With DFT (r2SCAN), we obtain for Nb4CuSi(001) (P4/mcc, no. 124) a surface energy per unit area of 2.55 J/m^2.
With DFT (r2SCAN), we obtain for AgZnGaTe3(110) (I-42d, no. 122) an ionization potential (IP) of 5.37 eV.
With DFT (r2SCAN), we obtain for YAgTe2 (P-421m) a D_calc of 6.27 g/cm^3, a formation energy with respect to competing phases of 5 meV per atom and a cohesive energy Ec of 3.98 eV atom⁻¹. In the lab, it shows a density of 6.45 g/cm³ (tetragonal, AgGdTe2 type, X-ray).
Calculations on LuTc2 (P6_3/mmc, no. 194) with r2SCAN+rVV10 yield an E_f of -0.28 eV atom⁻¹.
Calculations on double perovskite LiLa2TaO6 with hybrid DFT (HSE06) yield an E_f of -3.23 eV atom⁻¹.
With DFT (r2SCAN), we obtain for trirutile-type magnesium ditantalate a self-trapping energy EST of a hole of 0.43 eV and a separation between the STH level and the top of the valence band of 1.83 eV.
Calculations on lanthanum stannate(011) (P2_1/m, no. 11) with r2SCAN+rVV10 yield a surface energy per unit area of 0.69 J/m^2.
With r2SCAN+U, we obtain for LiAg3Mn2O6 (C2/m) a max. atomic moment of 2.69 Bohr magnetons, a magnetization of 0.00 T and an energetic preference for ferromagnetism over the lowest-lying alternative ordering of -4 meV per magnetic atom.
Calculations on the (101) surface of Ta4NiB (P4/nbm) (no spin) with DFT (r2SCAN) yield a surface energy per unit area of 3.00 J/m^2.
Calculations on ZrCrSi (Pnma, no. 62) with DFT (r2SCAN) yield an atomic volume of 16.4 A^3/atom.
With r2SCAN+rVV10, we obtain for GeSbTe3 (R3m, no. 160) an E_f of -0.06 eV atom⁻¹.
With r2SCAN+rVV10, we obtain for HoFeI (R-3m, no. 166) (remark: 4f moments left out; the magnetic order is undecided) a net magnetization of 0.39 Bohr magnetons per atom.
With DFT (r2SCAN), we obtain for dirubidium trimolybdate (C2/c, no. 15) an energy of the self-trapped electron level below the conduction band edge of 1.80 eV, an energy gain on self-trapping of an excess electron of 0.81 eV and a self-trapping energy EST of an electron polaron on a metal or metalloid atom of 0.81 eV.
With DFT (r2SCAN), we obtain for HfCoGa(11-21) (P-62m, no. 189) (remark: on the HfCo side of (11−21), next to Co and Hf) an EFS(H2 dissociation, adjacent fragments, r²SCAN) of -1.91 eV.
Calculations on HfTi2N2(010) (Immm, no. 71) with DFT (r2SCAN) yield an E_vac − EF of 3.06 eV.
Calculations on SnMoO4 (I4_1md, no. 109) with DFT (r2SCAN) yield a G-modulus of 98 GPa and a Young's modulus of 258 GPa.